Computed values

crystal, system, theory, remark, result
CHCC on the Al/Ni-terminated (110) surface of NiAl, -, r2SCAN+rVV10//rev-vdW-DF2, the same calculation in rev-vdW-DF2 missed its lab check, formation energy w.r.t. CH4(g) + H2(g) 5.41 eV
N_O in amorphous In-Zn oxide (In:Zn = 2:1), "O site initially coordinated by four In (2.05, 2.10, 2.20, 2.34 Å), Fermi level at the CBM, chemical potentials from ½N2 and ½O2", DD-PBE0, "a learned potential made the glass; not checked against measurements, and a related check on crystals missed; one site in one model", ΔEf (charge +1) 4.99 eV; ΔEf (charge -1) 4.99 eV
SiBr2I adsorbate on the Si termination of TiSi(210) (axis convention b < c < a), -, rev-vdW-DF2, "this method missed its lab check; some starts fell apart, so it may be short-lived", "formation energy relative to HBr(g), SiH4(g), HI(g) and H2(g) -4.32 eV"
interstitial H near the interface of amorphous HfO2 on amorphous Al2O3, "0.8 Å into the amorphous Al2O3 from interface 2, bonded to 1 O at charge +1, bonded to 2 Hf at charge -1, Fermi level at the VBM of amorphous HfO2, against H2 molecules", r2SCAN, one site in one model; its depth differs with its charge; not checked against measurements, "ΔEf, charge state +1 -2.12 eV"
N_O in amorphous In-Zn oxide (In:Zn = 1:2), "Fermi level at Ec, reference states 1/2 N2 and 1/2 O2, first shell of the O site before defect formation: Zn 2.00 Å, In 2.08 Å, Zn 2.09 Å, In 2.09 Å", DD-PBE0, "a learned potential made the glass; not checked against measurements, and a related check on crystals missed; a single hole may be bound too weakly; one site in one model; may include the glass's own relaxation; includes a lasting rearrangement of the glass", ΔEf (charge 0) 4.66 eV
O_i in a-Ga-Zn-O (Ga:Zn = 2:1), "at a site where it rests at charge 0 as a peroxide ion, with O bonded to Ga at 1.86 Å, Ga at 1.92 Å, and O bonded to Ga at 2.04 Å, Zn at 2.11 Å, Fermi level at the conduction band minimum, against ½O2", r2SCAN, "a learned potential made the glass; not checked against measurements, and a related check on crystals missed; a single hole may be bound too weakly; one site in one model; a lower form of another sort isn't counted; the holes would rather be in the valence band", ΔEf (charge -1) -0.49 eV
F_O in low-density a-InGaZnO4 (4.75 g/cm³), "fourfold oxygen site, bonds before substitution 1.84 and 2.02 Å to Ga, 2.25 Å to In and 2.35 Å to Zn, εF at the CBM, ½F2 and ½O2 as references", HSE06, a learned potential made the glass; not checked against measurements; one site in one model, ΔEf (charge +1) -0.61 eV
CH3CCHC(CH3)O on the Al/Sc-terminated (111) surface of Al3Sc, -, rev-vdW-DF2, this method missed its lab check, E_f [CH4(g)/H2O(g)/H2(g) reference] 3.40 eV
O-site vacancy in 1:2 Ga:Zn amorphous oxide (cation atomic ratio), "mean over 4 sites with 4 Zn around the O site, Fermi level at the conduction band minimum, against ½O2", HSE06, a learned potential made the glass; not checked against measurements, ΔEf (charge +2) 4.25 eV; ΔEf (charge 0) 3.59 eV
CH2CCHC(CH2)O adsorbed on Mo(110), -, RPBE//rev-vdW-DF2, the same calculation in rev-vdW-DF2 missed its lab check, E_f [CH4(g)/H2O(g)/H2(g) reference] 5.26 eV
HfCpNCl2 adsorbed on Hf/N-terminated HfN(100), -, RPBE//rev-vdW-DF2, the same calculation in rev-vdW-DF2 missed its lab check; the program warned about an electronic state, "reaction energy of formation from solid hafnium and the gases CH4, HCl, NH3 and H2 1.35 eV"
Ir(cyclo[CH2CHCHCHCHCH]) adsorbed on Ir(211), -, optB88-vdW//rev-vdW-DF2, the same calculation in rev-vdW-DF2 missed its lab check, "formation energy relative to Ir(s), CH4(g) and H2(g) 4.00 eV"
CH2C(C)C(C)CH2 on Ru(0001), -, rev-vdW-DF2, this method missed its lab check, formation energy w.r.t. CH4(g) + H2(g) 5.29 eV
Pt(CH2)(CH3) adsorbed on Si-terminated PtSi(011) (axes b < a < c), -, RPBE//rev-vdW-DF2, the same calculation in rev-vdW-DF2 missed its lab check, "formation energy relative to Pt(s), CH4(g) and H2(g) 1.69 eV"
CH3CH(CH2)O adsorbate on a Si/Ti-terminated (131) slab of C54-type TiSi2 (bulk axes a < b < c), -, optB88-vdW//rev-vdW-DF2, the same calculation in rev-vdW-DF2 missed its lab check, E_f [CH4(g)/H2O(g)/H2(g) reference] 0.49 eV
N on O's site in amorphous In-Ga-Zn oxide (In:Ga:Zn = 1:3:2), "mean over sites, Fermi level at the conduction band minimum, against ½N2 and ½O2", HSE06 (relaxed in HSE06), "a learned potential made the glass; not checked against measurements, and a related check on crystals missed", ΔEf (charge +1) 5.92 eV; ΔEf (charge 0) 4.73 eV; ΔEf (charge -1) 3.50 eV